When orthorhombic Nb2C (space group Pnma) is calculated with r2SCAN meta-GGA, the theoretical density is 7.78 g cm⁻³, the ΔE vs. competing phases is -78 meV per atom, the cohesive energy (E_coh) is 7.42 eV per atom and the electronic DOS g(E_F) is 0.20 per eV per atom. As measured, Nb2C (hexagonal, P63/mmc) has a cohesive energy of 8.1 eV per atom (atomization energy from thermochemical data at 298 K). As measured, Nb2C (β, hexagonal) has a density of 7.85 g/cm³ (X-ray density).
We ran r2SCAN meta-GGA on tetragonal MnTaN (space group P4/nmm) and found that its theoretical density is 11.95 g cm⁻³, its ΔE vs. competing phases is 130 meV per atom, its cohesive energy (E_coh) is 6.10 eV per atom and its electronic DOS g(E_F) is 0.45 per eV per atom.